Q: What does HSEsol give for triclinic Ag₂Ge (space group No. 2)?
A: The N(E) within ~0.4 eV of E_F is 0.277 states/eV per atom.

Task: estimate the r²SCAN+rVV10 result for trigonal TiMo₃Si₂C₆ (space group No. 156) (under uniaxial strain of +1.5% in the [0001] direction).
Answer: N(E) within ~0.4 eV of E_F 0.414 states/eV per atom

Task: estimate the GFN1-xTB (tight binding) result for orthorhombic NbWMo₂Se₈ (space group No. 25).
Answer: N(E) within ~0.4 eV of E_F 0.375 states/eV per atom, Hill shear modulus 25.57 GPa, E_Hill 65.47 GPa and Voigt-Reuss-Hill Poisson ratio ν_VRH 0.280

Task: estimate the r²SCAN+D3(BJ)-ATM result for monoclinic ZrWSn₂S₈ (space group No. 12).
Answer: N(E) within ~0.4 eV of E_F 0.362 states/eV per atom

Task: estimate the DFT-r2SCAN result for tetragonal Y₁₀ZnIn (space group No. 139).
Answer: N(E) within ~0.4 eV of E_F 1.344 states/eV per atom, highest Γ-point phonon frequency of the simulation cell 164.5 cm^-1 and E_mix (ref. Y₅Zn and Y₅In, both P4/mmm) 9.297 meV per atom

Task: estimate the TM result for trigonal Nb₂W (space group No. 164).
Answer: N(E) within ~0.4 eV of E_F 0.953 states/eV per atom

Q: What does WC give for tetragonal FeCo₃Al₂ (space group No. 123)?
A: The N(E) within ~0.4 eV of E_F is 0.497 states/eV per atom, the DOS spin polarization near E_F is -8.37 % and the largest atomic spin magnetic moment is 2.800 μB.

Task: estimate the DFT-PBEsol result for trigonal HgBi₂ (space group No. 164).
Answer: N(E) within ~0.4 eV of E_F 0.404 states/eV per atom and highest Γ-point phonon frequency of the simulation cell 102.4 cm^-1

Task: estimate the DFT-PBEsol result for orthorhombic LaGdGa₂Al₆ (space group No. 38).
Answer: N(E) within ~0.4 eV of E_F 0.672 states/eV per atom, DOS spin polarization near E_F -31.47 %, Hill shear modulus 28.05 GPa, E_Hill 75.05 GPa, highest Γ-point phonon frequency of the simulation cell 376.8 cm^-1 and largest atomic spin magnetic moment 6.981 μB

Q: What does DFT-PBEsol give for A15 Nb₃Ir?
A: The N(E) within ~0.4 eV of E_F is 0.763 states/eV per atom.

Q: What does DFT-PBEsol give for Sn3Pb (space group Pm-3m) (remark: doubtful)?
A: The N(E) within ~0.4 eV of E_F is 0.471 states/eV per atom.

Q: What does DFT-HSE06 give for tetragonal CaMg₂Pd₂ (space group No. 139)?
A: The N(E) within ~0.4 eV of E_F is 0.312 states/eV per atom.

Q: What does vdW-DF-cx give for WC-type VN?
A: The N(E) within ~0.4 eV of E_F is 0.229 states/eV per atom.

Q: What does DFT-r2SCAN give for tetragonal PtAg₂Au (space group No. 123)?
A: The N(E) within ~0.4 eV of E_F is 0.317 states/eV per atom and the highest Γ-point phonon frequency of the simulation cell is 182.6 cm^-1.

Task: estimate the HISS result for Ca4Sn6AlZn (space group P1).
Answer: N(E) within ~0.4 eV of E_F 0.362 states/eV per atom and E_mix (ref. Ca₂Sn₃Al and Ca₂Sn₃Zn, both Cm) 0.786 meV per atom

Q: What does DFT-r2SCAN give for L12 TiAl₃?
A: The N(E) within ~0.4 eV of E_F is 0.527 states/eV per atom, the Hill shear modulus is 79.61 GPa, the E_Hill is 194.4 GPa, the elastic modulus C11 is 210.1 GPa, the elastic modulus C12 is 69.36 GPa and the elastic modulus C44 is 86.47 GPa.
As measured, TiAl3 (tI8, I4/mmm) has a shear modulus of 93 GPa (polycrystal, average of single-crystal constants). As measured, TiAl3 (I4/mmm) has a Young's modulus of 215 GPa.